First-principles data

When a sheet of PbBi2Se4 (uniaxial ΔL/L0 = +3% along the in-plane direction orthogonal to a shortest lattice vector) is calculated with DFT (r2SCAN), the ionization potential is 6.18 eV.